Simulation summary

Ge3Si3N8 in R-3m, neutral Ge-on-Si antisite (6-fold site), 28-atom cell by PBE0@PBE → computed largest gap near E$_F$ 3.574 eV, computed electronic gap between occupied and empty levels 3.574 eV
Hf2ZrCN2 in P-3m1, (10-10) surface, 5.6 Å film by GGA-PBEsol → DOS within ~0.2 eV of E$_F$ 0.483 states/eV per atom
rhombohedral CdLi$_4$P$_2$ in R$\bar{3}$m by PBE+D3(BJ) → computed VBM–CBM gap 0.70 eV
SnSi5 in P3m1, (11-20) surface, 6.0 Å film, hydrogen-capped by GGA-PBEsol → valence band maximum below the vacuum level 4.83 eV